r²SCAN run on tetragonal MnCeSi (space group P4/nmm, No. 129) finished: computed band gap Eg = 0.00 eV
r2SCANh run on tetragonal Ta8Rh7AlSr16O48 (space group I4/m, No. 87) finished: computed band gap Eg = 2.60 eV
HSE run on Nd5AgTe4 (space group Immm) (remark: 4f levels left out) finished: computed band gap Eg = 0.00 eV
r2SCAN+rVV10 run on monoclinic SnAg3Te3 (space group P21/c, No. 14) finished: computed band gap Eg = 0.39 eV